First-principles data

LAK on r2SCAN geometries run on a-InGaZnO₄ (cooling rate 3 K/ps), Ga atom (bonded to 5 O at 1.86 to 2.29 Å), sample 1, generated by quenching, no defect introduced (remark: such values missed their lab check; a learned potential made the glass) finished: ⁷¹Ga C_Q = 13.9 MHz
r2SCAN on r2SCAN+rVV10 geometries run on α-cristobalite SiO2(101) with 2.4 OSiMe3 and 2.4 OH per nm², O atom (in CO2; bonded to C) of reacted CO2 (turned into C2H3O2 (with CH3 from the slab, on Si)), coverage 0.61 per nm² (remark: one of several forms of this termination; other products may be lower) finished: initial-state Bader charge of O (no core hole) = -1.21 e, final-state partial charge on O from Bader analysis, including the charge of the core hole = -0.68 e, adsorbate's uptake of Bader electrons in response to core ionisation (overstates the charge transfer) = 0.42